Calculated properties

| formula | space group | case | method | E(ε) − E(0) [meV per atom] | uniaxial normal stress (compression negative) [GPa] |
|---|---|---|---|---|---|
| Cs2LiGaH4F2 | C2/m | -2% uniaxial strain along [001] | LDA | 1.424 | -1.597 |